According to r2SCAN+U, ilmenite-type ZnMnO3 has a net magnetic moment of 0.60 μB/atom.
According to r2SCAN+rVV10, La4Sn3Sb8 (space group C2/m, No. 12) has a net magnetic moment of 0.00 μB/atom.
At the DFT-r2SCAN level, K4ZnO3 (space group Aea2, No. 41) shows a net magnetic moment of 0.00 μB/atom.
According to DFT-r2SCAN, cubic Laves phase YAl2 has a net magnetic moment of 0.00 μB/atom.